A C atom (bonded to 2 H and 2 C; one of 2 alike) of intact adsorbed (1,3-cyclohexadiene)(methylcyclopentadienyl)iridium on Ir(111), with a quarter layer of O in fcc hollows (2×2) (coverage 0.98 per nm²) was studied in r²SCAN ΔSCF on r²SCAN+rVV10 geometries (remark: not checked against measurements; the hole is probably overscreened in this small cell), where its core-level C 1s binding-energy shift (relative to C bonded to 2 H and 2 C in gaseous Ir(MeCp)(chd), after adding the adsorbate-free surface's work function) equals 0.31 eV and its final-state (screening) part of the C 1s shift (relative to C bonded to 2 H and 2 C in gaseous Ir(MeCp)(chd), after adding the adsorbate-free surface's work function) equals -1.53 eV.